{"compound": "MgLi2SiS4", "space_group": "Aem2", "method": "GGA-PBEsol", "optical reflectivity at a wavelength of 589 nm [%]": 16.96, "index of refraction at 589 nm": 2.391, "index of refraction at 193 nm": 2.200, "k at 193 nm": 1.353}
{"compound": "Tl2SnSeTe", "space_group": "P21/m", "method": "GGA-PBEsol", "optical reflectivity at a wavelength of 589 nm [%]": 55.03, "index of refraction at 589 nm": 4.567, "k at 589 nm": 3.103, "index of refraction at 193 nm": 0.927, "k at 193 nm": 1.870}
{"compound": "PtGe", "space_group": "#194", "method": "TASK", "optical reflectivity at a wavelength of 589 nm [%]": 62.76, "index of refraction at 589 nm": 2.096, "k at 589 nm": 3.596, "index of refraction at 193 nm": 1.708, "k at 193 nm": 2.358}
{"compound": "CuAg4Co3", "space_group": "#10", "method": "r²SCAN", "optical reflectivity at a wavelength of 589 nm [%]": 63.93, "index of refraction at 589 nm": 1.945, "k at 589 nm": 3.591, "index of refraction at 193 nm": 1.108, "k at 193 nm": 1.543}
{"compound": "CsCl-type InPd", "method": "LDA", "optical reflectivity at a wavelength of 589 nm [%]": 49.97, "index of refraction at 589 nm": 2.018, "k at 589 nm": 2.651, "index of refraction at 193 nm": 1.475, "k at 193 nm": 2.165}
{"compound": "PtNi3SiGe", "space_group": "P-6m2", "method": "GGA-PBEsol", "optical reflectivity at a wavelength of 589 nm [%]": 47.97, "index of refraction at 589 nm": 2.847, "index of refraction at 193 nm": 2.126}
{"compound": "CdGeP2", "space_group": "#115", "method": "r²SCAN", "optical reflectivity at a wavelength of 589 nm [%]": 30.45, "index of refraction at 589 nm": 3.318, "k at 589 nm": 0.660, "index of refraction at 193 nm": 1.467, "k at 193 nm": 2.709, "expt.": "CdGeP2 (chalcopyrite, I-42d): refractive index = 3.15 (at 10600 nm)"}
{"compound": "GaZnNi4Hf2", "space_group": "#164", "system": "under uniaxial strain of +0.8% in the [1-100] direction", "method": "r²SCAN", "optical reflectivity at a wavelength of 589 nm [%]": 47.17, "index of refraction at 589 nm": 2.614, "k at 589 nm": 2.595, "index of refraction at 193 nm": 1.401, "k at 193 nm": 2.230}